DFT results

formula & symmetry & system & functional & remark & rigid ΔW$_{sep}$ per Pd atom (doped minus pure crystal) [eV] & maximum traction under rigid separation (estimated at the r2SCAN peak-traction opening) [GPa] & relative shift of the maximum traction from the pure-crystal value, estimated at the opening of maximum traction in r2SCAN [%] \\
\hline
Ru & P6$_3$/mmc, #194 & (0001) cleavage through a layer of substitutional Pd on Ru sites, Pd coverage 3.95 atoms nm⁻² or 1 per 4 primitive 1×1 cells, no net cell charge, cleavage through a 2.13 Å interlayer gap & PBEsol on rescaled r²SCAN geometries & not checked against measurements & -0.94 & 39.0 & -7.4 \\